DFT results

Zr3TiO8 [Fmm2] by DFT (r2SCAN) → r2SCAN electronic dielectric constant 5.26
hexagonal ordered Sr$_{0.5}$Ca$_{0.5}$As [#189] by DFT (r2SCAN) → r2SCAN electronic dielectric constant 7.70
rocksaline MgWN$_2$ by DFT (r2SCAN) → r2SCAN electronic dielectric constant 9.94
CsRbRe2O8 [I-4] by DFT (r2SCAN) → r2SCAN electronic dielectric constant 2.56
Rb2Cr2O7 [C2/c] by DFT (r2SCAN) → r2SCAN electronic dielectric constant 2.86
tetragonal K$_2$PdH$_4$ [#139] by DFT (r2SCAN) → r2SCAN electronic dielectric constant 2.78
monoclinic Rb$_2$TaO$_3$(OH) [#8] by DFT (r2SCAN) → r2SCAN electronic dielectric constant 3.44
cubic antiperovskite Mg$_3$SbN by DFT (r2SCAN) → r2SCAN electronic dielectric constant 10.39
CsGaTeSe [C2/m] by DFT (r2SCAN) → r2SCAN electronic dielectric constant 4.74
rhombohedral TlBrO$_3$ [#160] by DFT (r2SCAN) → r2SCAN electronic dielectric constant 3.64
orthorhombic BiMgO(BO$_3$) [#62] by DFT (r2SCAN) → r2SCAN electronic dielectric constant 3.74
tetragonal CaLa$_2$S$_4$ [#122] by DFT (r2SCAN) → r2SCAN electronic dielectric constant 6.65
Na2TlGe3Cl9 [P3c1] by DFT (r2SCAN) → r2SCAN electronic dielectric constant 3.37
rhombohedral ordered InI$_{0.5}$Cl$_{0.5}$ [#166] by DFT (r2SCAN) → r2SCAN electronic dielectric constant 7.58
monoclinic NaAlSeS [#9] by DFT (r2SCAN) → r2SCAN electronic dielectric constant 4.05
trigonal LiAlMo$_2$O$_8$ [#164] by DFT (r2SCAN) → r2SCAN electronic dielectric constant 3.37